First-principles data

rev-vdW-DF2//r2SCAN+rVV10 run on bare molybdenum(110), reaction C4H7O* → C3H7* + CO* at a full inhibitor layer of butanoic acid (bound by nPrCOOH → C4H7O* + O* + ½ H2; 3.9 per nm²), supercell area of 1.54 nm² (remark: r2SCAN+rVV10 missed its lab check on layers' densities and losses; the products may lie far above their lowest places) finished: reaction energy with products adsorbed = 1.34 eV